{"compound": "Rh(100) surface carrying 0.9 adsorbed bromine atoms per nm², with no termination before adsorption", "system": "reaction Br(g) → Br(surface), A = 1.15 nm² per surface cell", "method": "RPBE//r2SCAN+rVV10", "remark": "r2SCAN+rVV10 missed its lab check", "mean reaction energy (from zero up to this coverage) [eV]": -2.99}
{"compound": "hexagonal NbB₂", "space_group": "P6/mmm, No. 191", "system": "point defect Sb_{B}", "method": "r2SCAN meta-GGA", "remark": "not checked against measurements; the ideal crystal is unstable in this method", "solution energy (against bulk Sb and bulk B) [eV]": 9.59}
{"compound": "pristine Ru(0001)", "system": "band of the symmetric Ru-C stretch of CH bonded to two C and Ru (one mode per cell) at the reacting site after the step RuCp2 → C10H9Ru* + H* (RuCp2 dissociates at a C-H bond of a ring), A_cell = 1.0 nm²", "method": "rev-vdW-DF2", "remark": "the product may have lower forms", "mean length of the stretching bonds [Å]": 2.195}
{"compound": "the reactant complex of the gas-phase silylation Cu(dmap)2 + SiHCl3 → Cu(SiCl3)(dmap) + Hdmap", "system": "doublet; Hdmap: 1-dimethylamino-2-propanol, dmap: 1-dimethylamino-2-propoxide", "method": "PW6B95-D3(BJ)//ωB97X-D3(BJ)", "remark": "not checked against measurements", "enthalpy at 298 K relative to the separated reactants [kJ/mol]": -27.3}
{"compound": "the gas-phase protolysis MoOF4 + (CH3)2NNH2 → MoO(CH3N(CH3)NH)F3 + HF", "method": "ωB97M-V//ωB97X-D3(BJ)", "Eckart tunneling factor at the highest transition state (100 °C)": 1, "Eckart tunneling factor at the highest transition state (200 °C)": 1, "Eckart tunneling factor at the highest transition state (300 °C)": 1, "Eckart tunneling factor at the highest transition state (400 °C)": 1}
{"compound": "a-InGaZnO₄ surface at a coverage of 6.9 OH/nm²", "system": "band of the C-C stretch of CH3 bonded to C (mixed with the rock of CH3 bonded to C; antisymmetric N-C stretch of CH2 bonded to C and N; the higher in wavenumber of 2 such; one mode per cell) at the reacting site before the step O-H* + O-SiH2(NEt2)* → (O)2SiH2* + HNEt2 (earlier: SiH2(NEt2)2 binds at O-H and loses NEt2 as HNEt2), A_cell = 1.2 nm²", "method": "rev-vdW-DF2", "remark": "such values missed their lab check in r2SCAN+rVV10; one small patch, and a learned potential made the glass", "harmonic wavenumber [cm-1]": 1045}
{"compound": "zinc-blende GaAs", "space_group": "F4̄3m, No. 216", "system": "point defect Wᵢ, charge +1, spin 1/2, about C3v symmetry, nucleus: Ga with 4 As at 2.44 to 2.48 Å, 4.68 Å from the atom with the most spin, mean of 6 alike", "method": "HSE06 hybrid DFT", "net spin on the atom (in its Voronoi cell) [electrons]": 0.000, "net s spin on the atom (in its PAW sphere) [electrons]": -0.001, "net p spin on the atom (in its PAW sphere) [electrons]": -0.002, "net d spin on the atom (in its PAW sphere) [electrons]": 0.001}
{"compound": "hexagonal Ti₅Si₃", "space_group": "P6₃/mcm, No. 193", "system": "magnesium impurity atoms dissolved, Δμi ≤ 0 and vacancy E_f ≥ 0 as the only bounds on the rich limits, no limits from other compounds", "method": "optB86b-vdW on r2SCAN geometries", "remark": "not checked against measurements", "equilibrium activation energy of diffusion as an interstitial, from its most stable site (Ti-rich) [eV]": 2.22, "equilibrium activation energy of diffusion as an interstitial, from its most stable site (Si-rich) [eV]": 3.46}
{"compound": "bilayer of α-In₂Se₃-type Al₂Se₃, top layer fourfold side down and bottom layer fourfold side up, sliding from AcBbA BcCaB to AcBbA CaAbC stacking", "system": "stacking listed bottom to top, anions in uppercase", "method": "DFT-LDA", "remark": "not checked against measurements; the LDA lacks long-range dispersion", "interlayer binding energy [meV/Å²]": 8.23}
{"compound": "cubic C", "space_group": "Fd3̄m, No. 227", "system": "point defect I_{C}, 1 × 10²⁰ cm⁻³ defects in the +2 charge state, 1 unpaired electron each, excluding scattering by free carriers", "method": "HSE06 (partly with r2SCAN force constants) + T-matrix and Boltzmann transport", "remark": "the same calculation in r2SCAN missed its lab check on dopants that give free carriers; leaves out scattering by the defect's spin or reorientation; from a small supercell, whose images affect the defect strongly", "lattice thermal conductivity at 300 K (with only the defect's mass change) [W/(m K)]": 558, "lattice thermal conductivity at 300 K (with only the defect's force-constant change) [W/(m K)]": 482}
{"compound": "gaseous Ru(C4H6)(CO)", "system": "name: (butadiene)(carbonyl)ruthenium", "method": "G0W0@ωB97X-D3(BJ)//ωB97X-D3(BJ)", "remark": "not checked against measurements", "binding energy of occupied level 1 (counted from the highest, with levels of like energy grouped) [eV]": 7.8, "binding energy of occupied level 2 (counted from the highest, with levels of like energy grouped) [eV]": 8.3, "binding energy of occupied level 3 (counted from the highest, with levels of like energy grouped) [eV]": 9.0, "binding energy of occupied level 4 (counted from the highest, with levels of like energy grouped) [eV]": 10.1, "binding energy of occupied level 5 (counted from the highest, with levels of like energy grouped) [eV]": 11.5, "binding energy of occupied level 6 (counted from the highest, with levels of like energy grouped) [eV]": 13.1}
{"compound": "a-SiO₂ with OH coverage of 4.1 nm⁻²", "system": "C atom (bonded to 2 H, O and C; one of 4 alike) of intact adsorbed Hf(OEt)4, at a coverage of 0.34/nm²", "method": "r2SCAN+rVV10", "remark": "one small patch, and a learned potential made the glass; the surface is metastable, as it has a lower form; at best metastable, as a reacted form is lower", "bond length C-H [Å]": 1.10, "bond length C-O [Å]": 1.40, "bond length C-C [Å]": 1.52, "height above the adsorbate-free surface's top heavy atom [Å]": 4.2}